According to PBEsol, CsCl-type MnV (-2% isotropic strain within the (001) plane) has a calculated band gap of 0.00 eV.